Calculated properties

formula & space group & theory & remark & result \\
\hline
tetragonal NbRh5Ge & P4/mmm & DFT (r2SCAN) & - & states at the Fermi level per eV per atom of its element (Nb 4d) 0.28; states at the Fermi level per eV per atom of its element (Rh 4d) 0.64; states at the Fermi level per eV per atom of its element (Ge 4s) 0.033; states at the Fermi level per eV per atom of its element (Ge 4p) 0.15 \\
tetragonal LaAuZn2In & I-4m2 & DFT (r2SCAN) & metallic, and in good metals electrons carry most of the heat & bulk over shear modulus 2.97; longitudinal sound speed 3.63 km/s; transverse sound speed 1.75 km/s; mean sound speed 1.97 km/s; Debye temperature 211 K; minimum lattice thermal conductivity 0.52 W/(m K) \\